DFT (PBEsol) gives HfZrO4 [I-4m2] an ε(0) of 14.0. In experiments on Hf0.5Zr0.5O2 (alloy, mixed orthorhombic/tetragonal), the static permittivity is 61 (298 K, 10 nm ALD film, oxygen-deficient (0.1 s ozone dose), 1 kHz, zero bias, small-signal capacitance).
DFT-LDA gives the (100) surface of Ti2Mo2CN3 [Imm2] (4.3 Å film) (remark: doubtful: it includes the strain energy of another functional's geometry) a surface formation energy of 3.27 J/m^2.
DFT (r2SCAN) predicts that the (001) surface of rutile MgF2 [P42/mnm] (4.6 Å film) has an E$_{vac}$ − E$_{CBM}$ of 1.44 eV.
r2SCAN+SOC predicts that the (110) surface of VNbN2 [Cmc21] (3.9 Å film) has an electron work function of 2.89 eV.
DFT (r2SCAN) predicts that a neutral In vacancy in ScInN2 [P3m1] (under -2% of biaxial strain in the (0001) plane, 36-atom cell) has a net magnetic moment of the simulation cell (spin only) of 3 μB and a maximum atom-resolved spin moment of 0.600 μB.
MACE-MPA-0 (machine-learned potential) gives a neutral Si vacancy (site 3 of 6) in SiGe [P3m1] (36-atom cell, Si-rich) an E$_f$ of 2.14 eV.
rVV10 gives a neutral vacant Br site (site 3 of 3) in a sheet of In$_2$Bi$_2$As$_3$Br$_3$ (20-atom host supercell, chemical potentials taken from the elemental phases) an E$_f$ of 1.66 eV.
PBE+D3 gives disilicon carbide (Si$_2$C) [#44] a mean density of states in a window of roughly ±0.4 eV centred on E$_F$ of 0.132 states/eV per atom.